| Crystal | Symmetry | System | Theory | Remark | Theoretical band gap [eV] | expt. |
|---|---|---|---|---|---|---|
| YNbO$_4$ | #4 | (001) plane strained biaxially by -3% | rev-vdW-DF2 | - | 2.67 | unstrained YNbO4 (C2/c): optical gap = 4.1 eV (absorbance spectrum) |
| YGaO$_3$ | #167 | - | PW91 | - | 3.72 | - |
| ordered TaSi$_{0.75}$Ge$_{0.25}$ | #47 | pressurized to 10 GPa | DFT-PBE | - | 0.00 | - |
| zinc-blende BeO | - | - | DFT-HSE06 | - | 8.66 | BeO (P63mc): band gap = 10.5 eV (300 K, average over anisotropy) |
| ScB$_2$As$_3$ | #164 | - | DFT (LDA) | - | 0.00 | - |
| Mn$_3$Co$_3$GaGe | #99 | ε_[001] = +2%, uniaxial | rSCAN | - | 0.00 | - |
| InGaAlN$_3$ | #9 | ε_[010] = +1.6%, uniaxial | PBE0 | - | 3.34 | - |
| MnPt3 | P4/mmm | on the lattice of MnZn3 | vdW-DF2 | - | 0.00 | - |
| monoclinic BaBiO$_3$ | #12 | - | BLYP | doubtful: the gap is so narrow that the bands may be crossed or inverted | 0.12 | - |
| Fe$_6$GaSn | #123 | applied [100]–[001] shear of +0.75% | DFT-PBEsol | - | 0.00 | - |
| WMo$_2$N$_3$ | #187 | (11-20) plane strained biaxially by +1% | DFT-PBEsol | - | 0.00 | - |
| quartz (SiO$_2$) | #154 | (0001) plane strained biaxially by +1% | WC | - | 5.67 | unstrained SiO2 (hexagonal, P3121): band gap = 8.9 eV (direct) |